r²SCAN+rVV10 gives InTeSe [P21/c] a formation energy per atom of -0.39 eV/atom.
PBEsol predicts that the (111) surface of HfZn2Al [P4/mmm] has a work function of 4.22 eV.
r²SCAN+rVV10 gives Cu2MgGeTe4 [I-42m] a magnetic moment per atom of 0.00 μ_B/atom.
r²SCAN+rVV10 predicts that TiGeO3 [R3m] has an elastic shear modulus of 38 GPa and a Young's modulus of elasticity of 105 GPa.
r²SCAN+U gives Fe2Pt2O7 (iron platinum oxide) [P-1] a formation energy per atom of -1.09 eV/atom.
r²SCAN+U with independent particles and r²SCAN+U's gap predicts that Ca2FeOsO6 [P21/c] (gap: own, wavelength: 589, thickness: 50) has a polarization anisotropy of the absorption onset of 0.04 eV, an absorption coefficient at 589 nm of 22.23 per μm, a photovoltaic efficiency limit for an absorber thickness of 50 nm of 21.9 % and an ε_∞ (IPA) of 7.31.
r2SCAN gives the scandium nickel borocarbide(101) surface [I4/mmm] (NM calculation) a surface energy σ of 2.20 J m⁻².
r2SCAN predicts that CaCu4P2 [Cmmm] has a formation energy per atom of -0.46 eV/atom.
HSE06 predicts that CsCN3 [P-1] has a computed direct band gap of 5.06 eV and a volumetric mass density of 3.08 g/cm3.
r²SCAN+rVV10 gives ordered SiTe0.5S0.5 [P21] (temperature: 300) a lattice thermal conductivity along the c axis at 300 K (BTE, r2SCAN) of 1.62 W/(m·K).
HSE06 gives CdP [Pbca] a computed energy band gap of 1.14 eV.
r2SCAN predicts that Ba2PbGe2 (barium lead germanide) [P4/mbm] has a magnetic moment per atom of 0.00 μ_B/atom.